DFT results

According to HSE06, a Sc-for-Zr substitution in monoclinic ZrO2 (charge +1, spin 1, about C1 symmetry, nucleus: Zr with 7 O at 2.06 to 2.25 Å, 2.19 Å from the atom with the most spin) (remark: a lower, rearranged state exists) has a ⁹¹Zr quadrupole coupling constant CQ of -26.0 MHz, an electric field gradient asymmetry parameter of 0.17, an atomic spin population (Voronoi partitioning) of -0.012 electrons, a spin-up minus spin-down s occupation in the atom's PAW sphere of -0.003 electrons, a p-projected spin magnetization within the atom's PAW sphere of -0.001 electrons and an integrated d spin density inside the atomic PAW sphere of -0.009 electrons.